Simulation summary

| compound | space group | case | theory | distance from the I atom to its nearest neighbour, B (charge +1) [Å] | displacement of the I atom from the lattice site (charge +1) [Å] | distance from the I atom to its nearest neighbour, B (charge 0) [Å] | displacement of the I atom from the lattice site (charge 0) [Å] |
|---|---|---|---|---|---|---|---|
| cubic BAs | F-43m | I on As's site | HSE06 | 2.28 | 0.06 | 2.28 | 0.16 |